Simulation summary

When an indium–manganese defect pair ($\mathrm{In_{Ga}}$–$\mathrm{Mn_{Ga}}$) in alpha-gallium nitride (charge -1, spin 5/2, about Cs symmetry, nucleus: In with 4 N at 2.08 to 2.11 Å, part of the defect, 3.21 Å from the atom with the most spin) is calculated with DD-PBE0 on HSE06 geometries, the C$_Q$(¹¹⁵In) is -74.8 MHz and the ∫(ρ↑ − ρ↓) dV over the atom's Voronoi cell is 0.007 electrons.
We ran ωB97M-V//r²SCAN+rVV10 on the etch step *TiCl2 + *O + HF(g) + H2O(g) → *TiCl2-F + *O-H + H2O(g), where F is shared with Ti (HF splitting its H-F bond over TiCl2 and O, with H2O as the proton's relay) on chlorinated rutile TiO$_2$(110) (2.6 terminal Cl/nm², 2.6 bridging Cl/nm²) (1.15 nm² cell, site where one titanium atom initially has bonds of 1.83, 1.84, 1.96 and 2.01 Å to oxygen and 2.47 and 2.50 Å to chlorine) (remark: not checked against measurements; a barrierless path may exist; a higher saddle may lie on the way; includes the strain of a crowded layer; other bonds change too; sensitive to the slab's thickness; the barrier may be largely the molecule's release from another site; the saddle covers only a later part of the step) and found that its effective barrier including desorption, defined as the largest rise from any state to a later state is 1.64 eV.
When an In atom (bonded to 5 O at 2.08 to 2.15 Å) in indium zinc oxide (amorphous, 5 In per 1 Zn) (quenched structure 3, no defects) is calculated with HSE06 on r²SCAN geometries (remark: such values missed their lab check, which had only other elements; a learned potential made the glass; the sign means little, as η is near 1), the ¹¹⁵In C_Q is -132 MHz.
When zinc blende GaN co-doped with 8.33% Li and 16.7% Si on the cation sites (stress-free, Ga$_{36}$Si$_8$Li$_4$N$_{48}$ SQS supercell, one configuration) is calculated with r²SCAN+rVV10, the effective coordination number of N is 3.7 and the average bond length of N is 1.895 Å.
We ran RPBE on aluminum nitride (F$\bar{4}$3m) ((111)[11$\bar{2}$] shear loading, all other σ$_{ij}$ = 0) (remark: the same calculation in r2SCAN missed its lab check) and found that its ideal shear strength (ISS) taken as the first peak in true stress is 12.1 GPa.
When an O atom (neighbours Ga at 1.82 Å (which has 4 O), Ga at 1.83 Å (4 O), Zn at 2.00 Å (4 O)) in a-InGaZnO$_4$ cooled at a rate of 3 × 10¹² K/s (pristine structure from quench run 7, 1 eV line broadening, absolute energy scale set by the measured peak of ZnO) is calculated with LAK with a full core hole on r²SCAN geometries (remark: not checked against measurements; a learned potential made the glass), the O K-edge absorption intensity at the top of peak 1 of 2 (as a cross section) is 0.96 Mb and the O K-edge absorption cross section at the 2nd of 2 peaks is 0.94 Mb.
We ran ωB97M-V/C-PCM//B3LYP-D4 on the aqueous SiF$_3$-CH$_2$SiH$_3$ + NH$_2$O⁻ reaction (Si-C bond broken, SiC or SiCO cluster model) (3 extra explicit H2O, [etchant] = 1 M, associative pathway) (remark: this method missed its lab check) and found that its activation free energy at 25 °C (largest rise from the reactants or any earlier minimum, on or off the pathway) is 140.4 kJ mol⁻¹ and its log10 of the Eyring rate constant per bond (s⁻¹) at 25 °C and 1 M etchant is -11.8.
When the reaction InCH3(g) → InCH3* (adsorption of a growth species) on H/InN(0001) (H coverage of 3/4 monolayer, surface supercell of 1.30 nm²) is calculated with RPBE//r²SCAN+rVV10 (remark: not checked against measurements), the E$_{ads}$ (negative for exothermic adsorption) is -1.41 eV.
When Si$_2$H$_6$* → 2 SiH$_3$* over Ni–Si-terminated NiSi(111) bearing 1.7 CH$_2$CHCH$_2$ per nm² (1.16 nm² of surface per periodic cell) is calculated with r²SCAN+rVV10//rev-vdW-DF2 (remark: not checked against measurements; an adsorbed state may be short-lived; it may split as it lands), the reaction energy with each species adsorbed separately is -1.57 eV.
We ran DFT-HSE06 on interstitial O in Zn4SeS3 (P-43m) (an ordered alloy, with the pure elements as reservoirs) (remark: a lower state may be missing; not checked against measurements) and found that its formation energy ΔE$_f$ with the Fermi level at the center of the bandgap is 0.29 eV, its defect charge state q (E$_F$ at midgap) is 0.00 e, its defect formation energy ΔH$_D$,q (q = +2, E$_F$ = E$_V$) is -0.13 eV, its defect formation energy ΔH$_D$,q (q = +1, E$_F$ = E$_V$) is -0.03 eV, its defect formation energy ΔH$_D$,q (q = 0, E$_F$ = E$_V$) is 0.29 eV and its defect formation energy ΔH$_D$,q (q = -2, E$_F$ = E$_V$) is 4.08 eV.
We ran DFT-HSE06 on a vacancy–vacancy defect pair ($\mathrm{V_{O}}$–$\mathrm{V_{Y}}$) in cubic yttria (Ia$\bar{3}$) (charge -2, spin 1/2, on the Y site with 6 O at a mean 2.28 Å, about C1 symmetry, nucleus: Y with 5 O at 2.11 to 2.34 Å, 3.7 Å from the atom with the most spin) (remark: hardly checked against measurements for such a metal; the orbital term is left out, and may be large; the isotropic part lacks core polarization) and found that its ⁸⁹Y Fermi contact coupling a$_{iso}$ is -31.4 MHz and its anisotropic ⁸⁹Y hyperfine parameter b (A∥ = a + 2b) is -3.70 MHz.
When the etch step (*Ge)GeF3 + H(g) → *Ge• + GeHF3(g) (H• breaking the last Ge-Ge back bond) on Ge(111) terminated with one H per outermost Ge atom (simulation cell with a 1.25 nm² cross-section parallel to the surface) is calculated with r²SCAN+rVV10 (remark: this method missed its lab check on barriers; no saddle was found; semilocal DFT tends to lower or remove radicals' barriers), the ΔE‡ relative to the initial state is 0.00 eV and the effective barrier including desorption, defined as the largest rise from any state to a later state is 0.29 eV.
We ran r²SCAN+rVV10 on rev-vdW-DF2 geometries on an ordered monolayer of the alkene C6H12 (C-H* + R-CH=CH2 → C-CH2CH2R*, R = butyl) on diamond(111), with one H on each top C atom (4.56 molecules per nm², 1 per cell) (remark: not checked against measurements) and found that its average reaction energy per adsorbate (uncoated surface and gas as reference, negative = favourable) is -0.71 eV.
We ran HSE06 on r²SCAN+rVV10 geometries on wurtzite Al0.67Sc0.33N with Ti on 8.33% of the cation sites and C on 8.33% of the anion sites (stress-free, one quasi-random Al28Sc16Ti4C4N44 cell) (remark: this method missed its lab check) and found that its calculated band gap E$_g$ (counting any defect levels) is 3.4 eV.
We ran DFT-r2SCAN on an O atom (bonded to 2 In and 2 Ga; 3.96 Å from the defect) at interstitial H (charge -1; as a hydroxyl; nearest metals Ga at 2.3 Å, Zn at 2.4 Å, Zn at 2.7 Å, In at 2.8 Å and Ga at 2.8 Å) in a-In–Ga–Zn–O with cation ratio In:Ga:Zn = 1:3:2 (remark: such values missed their lab check; a learned potential made the glass; metals trap two of the electrons, and in HSE06 such forms are almost never as stable as charge +1; includes a lasting rearrangement of the glass) and found that its ¹⁷O quadrupolar coupling constant C_Q is 3.48 MHz and its EFG asymmetry parameter η is 0.57.
We ran HSE06 on r²SCAN geometries on a Zn atom (bonded to 4 O; 2.46 Å from the defect) at interstitial H (charge +1; as a hydroxyl; nearest metals Zn at 2.4 Å, Zn at 2.5 Å, Zn at 2.5 Å, In at 2.8 Å and Zn at 2.9 Å) in indium zinc oxide (amorphous, 2 In per 1 Zn) (remark: such values missed their lab check; a learned potential made the glass; the sign means little, as η is near 1) and found that its C_Q (e²qQ/h) of ⁶⁷Zn is -14.3 MHz.
When the Ni-S complex formed by replacing two Cu atoms with one Ni and one S in copper (Fm$\bar{3}$m) (separated by 2.21 Å, their lattice sites by 2.53 Å, 4 host atoms adjacent to both, 108-site supercell) is calculated with DFT-r2SCAN, the change in relaxation volume upon pair formation is 0.2 Å^3, the max. displacement of a matrix atom is 0.06 Å, the net Bader charge of nickel is 0.02 e, the shortest nickel-copper distance is 2.52 Å, the distance of the nickel atom from its nominal lattice position is 0.00 Å and the net Bader charge of sulfur is -0.72 e.
When tetragonal P4mm BaTiO$_3$ (001) grown on a SrO-terminated SrRuO$_3$(001) bottom electrode and capped with an Ir(001) top electrode, in short circuit (17 cation planes thick, ending in TiO2, cubic perovskite SrRuO3 and fcc Ir strained to fit the film, abrupt single-domain model, polarized away from the top interface, reached by spontaneous reversal from the opposite polarity, planes counted from the interface that the polarization points away from) is calculated with r²SCAN+rVV10 (remark: not checked against measurements), the average cation Bader charge in cation layer 7 is 2.29 e, the average cation Bader charge in cation layer 8 is 1.56 e, the average cation Bader charge in cation layer 9 is 2.29 e, the average cation Bader charge in cation layer 10 is 1.56 e, the average cation Bader charge in cation layer 11 is 2.29 e and the average cation Bader charge in cation layer 12 is 1.56 e.
When the aqueous conversion of [WO(C6H6O7)(OH)(H2O)] (octahedral, doublet, ligand bound by 1 alcohol OH and 2 carboxyl O, protonated at carboxyl O and coordinated alcohol O) to [W(C6H6O7)(OH)3(H2O)] (octahedral, doublet, ligand bound by 1 alcohol O and 1 carboxyl O, protonated at carboxyl O ×2) (balanced by liquid water; ligand, in any protonation state: citrate) is calculated with ωB97M-V/SMD//B3LYP-D4 with 12 explicit outer waters and a learned potential's vibrations (remark: not checked against measurements; unsure by about 10 kJ/mol), the standard Gibbs energy difference (products − reactants) at 25 °C is 11.0 kJ mol⁻¹.
We ran DFT-HSE06 on K adatom on free-standing monolayer GaSe (remark: a carrier spreads over the cell; such sites, shapes and spins missed their lab check) and found that its net spin magnetic moment (q = 0) is 1 Bohr magnetons, its d$_{NN}$(K–Se), q = 0 is 3.30 Å, its vertical height of K above the outermost atomic layer of the monolayer, charge state 0 is 2.45 Å and its q$_{Bader}$(K), charge state 0 is 0.88 e.
We ran DFT-PBEsol on a lone cobalt atom on iridium (111) carrying 25% of a monolayer of carbon (remark: not checked against measurements; the added element's arrangement is assumed) and found that its adatom migration barrier for hopping in the most favourable direction is 1.821 eV.
When H interstitial in 1:1:2 (In:Ga:Zn) amorphous In-Ga-Zn oxide (162-atom supercell, sample 1, E$_F$ at the CBM, referenced to ½H$_2$) is calculated with DFT-r2SCAN (remark: a learned potential made the glass; the activation energy is too high, to judge by measurements), the sum of the lowest formation energy and the long-range migration barrier, charge +1 is 0.04 eV.
We ran r²SCAN with HSE06 band edges on a platinum interstitial defect ($\mathrm{Pt_{i}}$) in ordered Ga$_{0.25}$Al$_{0.75}$P (P$\bar{4}$3m) (ordered alloy, elemental reference states for all atomic chemical potentials) (remark: a lower state may be missing; not checked against measurements) and found that its formation energy ΔE$_f$ with the Fermi level at the center of the bandgap is 1.49 eV and its defect charge state q (E$_F$ at midgap) is 0.00 e.
We ran TASK on r²SCAN geometries on rutile GeO$_2$ (P42/mnm) doped with Cl on 1.04% of the O sites (7.5×10²⁰ cm⁻³) (regularly spaced neutral dopants, constrained to the pristine r2SCAN cell, no SO coupling) (remark: not checked against measurements) and found that its E$_F$ − E$_C$ (rigid-band approximation, undoped host at the same electron concentration) is 0.834 eV and its Fermi-level density of states N(E$_F$) for the same number of electrons in rigid host bands is 1.6e+21 per eV per cm³.